- α-cristobalite SiO2(101) surface with 4.9 single silanol groups per nm², band of the C-C stretch of CH3 bonded to C (mixed with the rock of CH3 bonded to C; the higher in wavenumber of 2 such; 2 modes per cell) at the reacting site after the step O-SiMe3* + [AlMe2(OiPr)]2 → O-Al2Me3(OiPr)2* + SiMe4 (earlier: SiMe3(NMe2) binds at O-H and loses NMe2 as HNMe2), computational cell 1.6 nm² in area: PBEsol (remark: the product may have lower forms) avg. bond length (stretching bonds) 1.514 Å
- NH2/H-terminated Si(100)-(2×1) (one of each per dimer, all NH2 on the same side of the dimer row), band of the Hf-N stretch of N bonded to two C and Hf (mixed with the motion of the slab's own bonds; the lower in wavenumber of 2 such; one mode per cell) at the reacting site after the step N-H* + Hf(NEtMe)4 → N-Hf(NEtMe)3* + HNEtMe, computational cell 1.2 nm² in area: PBEsol (remark: the product may have lower forms) avg. bond length (stretching bonds) 2.066 Å
- amorphous InGaZnO4 surface with 6.9 OH groups per nm², band of the Si-H stretch of SiH2 bonded to two O (the higher in wavenumber of 2 such; one mode per cell) at the reacting site after the step O-H* + O-SiH3* → (O)2SiH2* + H2 (earlier: SiH3(NiPr2) binds at O-H and loses NiPr2 as HNiPr2), computational cell 1.2 nm² in area: r2SCAN+rVV10 (remark: one small patch, and a learned potential made the glass; the product may have lower forms) avg. bond length (stretching bonds) 1.483 Å, bond-projected interatomic force constant in Cartesian coordinates 16.3 eV/Å²
- (0001)-oriented β-Si3N4 with 6.0 NH2 and 6.0 NH surface species per nm², band of the symmetric N-H stretch of NH2 bonded to Hf and N (one mode per cell) at the reacting site after the step N-HfCl3* + N2H4 → N-HfCl2(NHNH2)* + HCl (earlier: HfCl4 binds at N-H and loses Cl as HCl), computational cell 1.5 nm² in area: PBEsol (remark: the product may have lower forms) avg. bond length (stretching bonds) 1.027 Å
- bare Mo(110), band of the symmetric C-H stretch of CH3 bonded to Al (one mode per cell) at the reacting site after the step AlHMe2 → AlMe2* + H*, 1.1 nm² cell: r2SCAN+rVV10 (remark: the product may have lower forms) avg. bond length (stretching bonds) 1.095 Å, bond-projected interatomic force constant in Cartesian coordinates 29.9 eV/Å²
- hydroxylated (-111) surface of monoclinic HfO2 with 2.3 terminal OH/nm² and 2.3 bridging OH/nm², band of the antisymmetric Si-C stretch of CH3 bonded to Si (mixed with the rock of CH3 bonded to Si; 2 modes per cell) at the reacting site after the step O-H* + SiMe3(NMe2) → O-SiMe3* + HNMe2, computational cell 1.3 nm² in area: rev-vdW-DF2 (remark: the product may have lower forms) avg. bond length (stretching bonds) 1.875 Å
- surface-hydroxylated α-Al2O3(0001) with bridge-bonded OH at an areal density of 15.3 nm⁻², band of the antisymmetric C-H stretch of CH2 bonded to two C (one mode per cell) at the reacting site after the step Ru(chd)(CO)3 → Ru(chd)(CO)2* + CO (chd = 1,3-cyclohexadiene), computational cell 1.4 nm² in area: r2SCAN+rVV10 (remark: the product may have lower forms) avg. bond length (stretching bonds) 1.094 Å, bond-projected interatomic force constant in Cartesian coordinates 29.4 eV/Å²
- bare (111)-oriented Rh, band of the antisymmetric C-H stretch of CH2 bonded to C and Rh (one mode per cell) at the reacting site after the step ZnEt2 → ZnEt* + Et*, computational cell 1.0 nm² in area: rev-vdW-DF2 (remark: the product may have lower forms) avg. bond length (stretching bonds) 1.104 Å
- bare (0001)-oriented Ru, band of the antisymmetric Ti-Cl stretch of Cl bonded to Ru and Ti (one mode per cell) at the reacting site after the step TiCl3* → TiCl2* + Cl* (earlier: TiCl4 dissociates at its bond to Cl), computational cell 1.0 nm² in area: rev-vdW-DF2 (remark: the product may have lower forms) avg. bond length (stretching bonds) 2.335 Å